First-principles data

| crystal | system | theory | remark | result |
|---|---|---|---|---|
| hydroxylated α-cristobalite SiO₂(101) (single silanols, 4.9 OH/nm²) | surface O atom (bonded to Si, and to Hf of the adsorbate; 0.3 Å below the adsorbate-free surface's top heavy atom) beside the adsorbed product of the step O-HfI3* + H2O → O-HfI2(OH)* + HI (earlier: HfI4 binds at O-H and loses I as HI), adsorbate coverage of 0.61 per nm² | PBEsol ΔSCF on r2SCAN+rVV10 geometries | its lab check passed, but had no case like this; the product may have lower forms | oxygen 1s ionisation energy referred to the adsorbate-free surface's vacuum level after calibration against a single measured line 537.25 eV; oxygen 1s core-electron binding energy shift (ΔCEBE) from the same level in the substrate -0.69 eV |
| bare monoclinic-phase ZrO₂ (1̄11) substrate | surface O atom (bonded to 2 Zr, and to B of the adsorbate; level with the adsorbate-free surface's top heavy atom) beside reacted B2H6 (rearranged), adsorbate coverage of 0.75 per nm² | HSE06 ΔSCF on r2SCAN+rVV10 geometries | its lab check passed, but had no case like this; other products may be lower | oxygen 1s ionisation energy referred to the adsorbate-free surface's vacuum level after calibration against a single measured line 535.89 eV; oxygen 1s core-electron binding energy shift (ΔCEBE) from the same level in the substrate 0.71 eV |
| gaseous ethylene glycol | O atom (bonded to H and C; O-C 1.43 Å), one molecule in free space | r2SCAN ΔSCF on r2SCAN+rVV10 geometries | - | EB(O 1s) (E_vac = 0, calibrated to one experimental line) 539.17 eV; O 1s CLS relative to O coordinated to 2 H in an isolated H₂O molecule -0.73 eV; initial-state term of ΔEB(O 1s) relative to O attached to 2 H in H₂O gas 0.27 eV; screening term in ΔEB(O 1s) relative to O bound to 2 H in H₂O(g) -1.00 eV |
| amorphous HfO2 with 6.7 OH per nm² | surface O atom (bonded to 2 H and Hf; donating an H bond to O; 1.1 Å below the adsorbate-free surface's top heavy atom) beside reacted MoOCl4 (split into Cl3MoO (on O) and Cl (on Hf)), coverage 0.84 per nm² | r2SCAN ΔSCF on r2SCAN+rVV10 geometries | its lab check passed, but had no case like this; one small patch, and a learned potential made the glass; other products may be lower | oxygen 1s ionisation energy referred to the adsorbate-free surface's vacuum level after calibration against a single measured line 538.41 eV; oxygen 1s core-electron binding energy shift (ΔCEBE) from the same level in the substrate 4.06 eV; initial-state contribution to the O 1s core-level shift relative to the substrate peak 2.31 eV; O 1s core-level shift from the substrate line (final-state part only) 1.75 eV |
| TiN(111), with a full layer of O in the places of the next N, and H on one O in three | surface O atom (bonded to 3 Ti, and to Mo of the adsorbate; 0.1 Å above the adsorbate-free surface's top heavy atom) beside reacted Mo(NMe2)4 (turned into C8H27MoN4 (with H3 from the slab, on O)), coverage 1.08 per nm² | PBEsol ΔSCF on r2SCAN+rVV10 geometries | its lab check passed, but had no case like this; an idealized termination; other products may be lower | O 1s core-level binding energy relative to EF (calibrated against one experimental peak) 530.83 eV |
| NiSi(010) (clean surface, Pnma indexing, b = shortest axis) | O atom (bonded to C; one of 4 alike) of intact adsorbed W(CO)6, adsorbate coverage of 0.89 per nm² | r2SCAN ΔSCF on r2SCAN+rVV10 geometries | its lab check passed, but had no case like this; the thin slab distorts; the surface is metastable, as it has a lower form; a bond of the surface opens | O 1s core-level binding energy relative to EF (calibrated against one experimental peak) 532.36 eV |
| amorphous HfO₂ sandwiched between two Pt(111) electrodes | O atom (bonded to 3 Hf at 2.09 to 2.19 Å and 1 Pt at 2.14 Å; 1.9 Å into the amorphous HfO2 from the electrode's outer plane) in a stack | r2SCAN ΔSCF | atoms' shifts narrowly missed their lab check; one small model of the interface; the stack has a lower, rebuilt form; the oxide's binding energies are probably too high | O 1s core-level binding energy referenced to EF and calibrated against one experimental peak 529.73 eV |
| SiO2 on the polar faces of 4H-SiC | mean line of the regular O atoms inside the amorphous SiO2 in a stack | HSE06 ΔSCF | one small model of the interface | binding energy of the oxygen 1s core level from the top of the 4H-SiC valence band, calibrated using one experimental line 530.75 eV |
| bare MgO(100) | O atom (bonded to H and C) of intact adsorbed acetic acid, coverage 0.71 per nm² | HSE06 ΔSCF on r2SCAN+rVV10 geometries | at best metastable, as a reacted form is lower; less sure, as electrons probably drifted into a level that the hole pulls down | oxygen 1s ionisation energy referred to the adsorbate-free surface's vacuum level after calibration against a single measured line 540.10 eV; oxygen 1s core-electron binding energy shift (ΔCEBE) from the same level in the substrate 6.41 eV |
| bare non-crystalline InGaZnO₄ | surface O atom (bonded to Zn, and to Ta of the adsorbate; 0.3 Å below the adsorbate-free surface's top heavy atom) beside the adsorbed product of the step Ta(NMe2)5 → Ta(NMe2)4* + NMe2*, adsorbate coverage of 0.86 per nm² | r2SCAN ΔSCF on r2SCAN+rVV10 geometries | its lab check passed, but had no case like this; one small patch, and a learned potential made the glass; the product may have lower forms | oxygen 1s ionisation energy referred to the adsorbate-free surface's vacuum level after calibration against a single measured line 535.70 eV; oxygen 1s core-electron binding energy shift (ΔCEBE) from the same level in the substrate -0.33 eV; initial-state contribution to the O 1s core-level shift relative to the substrate peak -0.18 eV; O 1s core-level shift from the substrate line (final-state part only) -0.15 eV |
| Ir(111) slab with a p(2×2) array of O adatoms in threefold fcc positions (¼ monolayer) | surface O atom (bonded to H, and to Si of the adsorbate; 2.0 Å above the adsorbate-free surface's top heavy atom) beside reacted SiH2I2 (split into HISi (on Ir and O), OH (with O from the slab, with no bond to the surface) and I (on Ir)), adsorbate coverage of 0.98 per nm² | RPBE ΔSCF on r2SCAN+rVV10 geometries | its lab check passed, but had no case like this; other products may be lower | O 1s core-level binding energy relative to EF (calibrated against one experimental peak) 531.49 eV |
| clean (0001) surface of ruthenium | O atom (bonded to C, and to Ru of the surface; one of 2 alike) of intact adsorbed RuCpEt(CO)2, adsorbate coverage of 0.99 per nm² | PBEsol ΔSCF on r2SCAN+rVV10 geometries | its lab check passed, but had no case like this; at best metastable, as a reacted form is lower | O 1s core-level binding energy relative to EF (calibrated against one experimental peak) 531.00 eV |